Crystal & System & Theory & Remark & Change in adsorption energy from the clean surface (positive if weaker) [eV] \\
\hline
SiHCl2 adsorbed on Si-terminated TaSi2(10-12) precovered with 3.9 N(CH3)2 per nm² & 1.53 nm² cell & optB88-vdW//rev-vdW-DF2 & the same calculation in rev-vdW-DF2 missed its lab check on clean surfaces; the layer rearranges into a higher form than its reference, and a lower one may exist; an adsorbed state may be short-lived & 0.67 \\